Crystal; Symmetry; Case; Functional; Remark; Result
Cd5ZnS5Se; Cm, monoclinic; -; r2SCAN meta-GGA; -; electron effective mass m* 0.15 m_e
C20H13Br2Sb; P-1; -; rVV10; doubtful: it relaxed to a cell whose proportions differ from the given one's by over 8%; electron effective mass m* 3.97 m_e
C8H32B6CrO2; P2_1/c, monoclinic; at 1.5 GPa; r²SCAN+SOC; "not the ground state; doubtful: the cells may be in different spin or electronic states, so their differences needn't come from the stated change"; magnetization M 0.08 μB/atom
CsRbPdSe2; C2/m, monoclinic; C2/m order with 43% unlike pairs; r2SCAN meta-GGA; -; formation energy per atom -1.05 eV per atom
Au2CoGeS4; Pmn2_1, orthorhombic; spins alternating (001) planes; HSE06 hybrid DFT; -; calculated bandgap 1.71 eV
Pb3SnSe3Te; Amm2, orthorhombic; -2% biaxial strain in the (001) plane; DFT-LDA; -; "ΔE vs. the undeformed cell 8.251 meV per atom; average in-plane normal stress (+ tensile, − compressive) -2.292 GPa"
Hf2TiGe2; P4/mbm, tetragonal; -; GGA-PBEsol; without LO-TO splitting; highest phonon wavenumber at q = 0 (without LO–TO splitting) 274 cm-1
Ru7Ir; I4/mmm, tetragonal; -; PBEsol+DMFT; -; "maximum dynamically screened moment of a d shell in the paramagnetic state 0.126 μ_B; maximum instantaneous local moment of a d shell 1.591 μ_B; quasiparticle mass enhancement 1.187"
VMnFe4; F-43m; on the lattice of VMoFe4; GGA-PBEsol; doubtful; "single-crystal elastic constant C44 121.0 GPa; largest local magnetic moment (spin contribution) 3.177 μ_B; Poisson's ratio νH in the Hill approximation 0.256; isotropic aggregate VP 6.266 km s⁻¹; isotropic aggregate VS 3.586 km s⁻¹; θD from the mean sound velocity 525.9 K"
ScGeNO2; Imma, orthorhombic; -; r2SCAN meta-GGA; -; hole eff. mass (directional harmonic avg.) 0.722 m_e
Cs4CdZnSi2; C2/m, monoclinic; -; GGA-PBEsol; -; mean atomic volume 37.5 Å3/atom
CdMg2ZnS4; P3m1, trigonal; P3m1 order with 40% unlike pairs; BLYP; doubtful: it includes the strain energy of another functional's geometry; total energy with respect to the P3m1 configuration with 20% unlike-atom pairs -0.655 meV per atom
GaAlN2; Cm; +1.5% biaxial strain in the (100) plane; GGA-PBEsol; -; calculated minimum direct energy gap 2.668 eV
Pd3Ni3GeSi5; P4mm, tetragonal; -1.2% uniaxial strain along [110]; r2SCAN meta-GGA; -; mean lateral strain ε_lat 0.253 %
Co2ZrSi2; I4/mmm, tetragonal; +3% biaxial strain in the (100) plane; r²SCAN+rVV10; -; near-Fermi-level density of states (DOS, window half-width ≈ 0.2 eV) 0.456 states/eV per atom
VIr4Ni3; I4/mmm, tetragonal; -; HSEsol; -; near-Fermi-level density of states (DOS, window half-width ≈ 0.2 eV) 0.597 states/eV per atom
VTi3S4Te4; P3m1, trigonal; -; HSE06 hybrid DFT; -; magnetization M 0.14 μB/atom
Mo3Co3Cu; R3m, rhombohedral; at 8 GPa; SevenNet-0 (machine-learned potential); -; mean atomic volume 12.9 Å3/atom
C4H4Br2HgN2; C2/c; -; DFT-LDA; -; formation energy per atom -0.23 eV per atom
Na2LiCa6N3Se3; C2/m, monoclinic; -; DFT-LDA; doubtful: it includes the strain energy of another functional's geometry; formation energy per atom -1.27 eV per atom
ScZrTaO6; P-31c, trigonal; -; GGA-PBEsol; -; "lowest ω_opt(Γ) (< 0 if imaginary) 37.74 cm-1; mean clamped-ion dielectric constant 5.220; mean long-wavelength refractive index 2.285; birefringence Δn (ne − no) -0.263"
YNiCuZn; R3m, rhombohedral; -2% uniaxial strain along [11-20]; CHGNet 0.3.0 (machine-learned potential); -; mean atomic volume 17.1 Å3/atom
AgMgPS2O2; C2, monoclinic; -; GGA-PBEsol; -; mean atomic volume 18.3 Å3/atom
NaHg2GaS4; C2, monoclinic; -; r2SCAN meta-GGA; doubtful: it includes the strain energy of another functional's geometry; total energy with respect to the I-42m-ordered phase 23.17 meV per atom
Ni2GeSe4; Fd-3m, cubic; -; LAK; doubtful: it includes the strain energy of another functional's geometry; formation energy per atom -0.17 eV per atom
In2Si2O7 (indium disilicate); C2/m, monoclinic; -1.6% uniaxial strain along [001]; HSE06+BSE; -; refractive index at 589 nm including excitonic effects 1.892
MgY2SiN4; I-42m, tetragonal; -; HSE06 hybrid DFT; -; "calculated minimum direct energy gap 3.245 eV; hole eff. mass (directional harmonic avg.) 1.591 m_e"
Pd2NiSi4; C2/m, monoclinic; +1.6% uniaxial strain along [100], other dimensions held; MACE-MPA-0 (machine-learned potential); -; "ΔE vs. the undeformed cell 1.961 meV per atom; uniaxial stress (tension positive) 2.617 GPa"
Sc2CoAs; Amm2, orthorhombic; +2.4% biaxial strain in the (010) plane, other dimensions held; PBEsol+DMFT; -; calculated bandgap 0.00 eV
LuGaH4F2; I4/mmm; -; vdW-DF; doubtful; hole eff. mass (directional harmonic avg.) 0.513 m_e
Ag2In2GaSn3; C222, orthorhombic; +1% biaxial strain in the (100) plane; v2-sregTM; doubtful; near-Fermi-level density of states (DOS, window half-width ≈ 0.2 eV) 0.345 states/eV per atom
InHOSe; P2_1/m, monoclinic; -; HSE06 hybrid DFT; doubtful; hole eff. mass (directional harmonic avg.) 0.479 m_e